Calculated properties

Compound; Symmetry; Case; Method; Result
tetragonal ordered AlAs0.5P0.5; #115; -; DFT (PBE); "highest Gamma-point phonon wavenumber of the calculated cell 409.8 cm⁻¹; alloy formation enthalpy from the F-43m parent compounds AlP and AlAs 8.275 meV per atom"
trigonal VWS2Te2; #156; -; DFT-LDA; "near-Fermi-level density of states (DOS, window half-width ≈ 0.4 eV) 0.409 states/eV per atom; spin polarisation near the Fermi level -16.87 %; maximum spin magnetic moment on a single atom 0.552 μ_B"
Ta3Te4S2; -; 2D sheet; PET-MAD-S 1.6 (machine-learned potential); E_f -0.66 eV/atom
(010) MnP-type palladium monosilicide surface; -; t_film = 5.2 Å; DFT (PBE); workfunction 4.58 eV